- wurtzite AlN with Mg on 16.7% of the cation sites and Si on 16.7% of the cation sites, (0001) film at 0% biaxial strain, one quasi-random Al32Mg8Si8N48 cell, lowest unconstrained path found for polarization reversal in 48 formula units: r²SCAN (remark: not checked against measurements) activation barrier for ferroelectric switching 84.2 meV per formula unit
- polar orthorhombic (Pca21) ZrO2 with Ti on 12.5% of the cation sites, (001) film at 0% biaxial strain, one quasi-random Zr28Ti4O64 cell, uniform polarization reversal with the polar and spacer layers swapping roles: LDA (remark: not checked against measurements) activation barrier for ferroelectric switching 37.7 meV per formula unit, energy of the switched state relative to the initial state, with the dopant sites unchanged 0.6 meV per formula unit, half the switched polarization along c 57.1 μC/cm²
- polar orthorhombic (Pca21) Hf0.5Zr0.5O2 with Pr on 6.25% of the cation sites and compensating vacancies on 1.56% of the O sites, unstressed, one Hf15Zr15Pr2O63 SQS, +P to −P along the lowest unconstrained path located, 32 f.u. switched: r²SCAN (remark: not checked against measurements) activation barrier for ferroelectric switching 47.2 meV per formula unit
- wurtzite ZnO with Li on 8.33% of the cation sites and compensating vacancies on 4.17% of the O sites, stress-free, one quasi-random Zn44Li4O46 cell, lowest unconstrained path found for polarization reversal in 48 formula units: LDA (remark: not checked against measurements) activation barrier for ferroelectric switching 52.0 meV per formula unit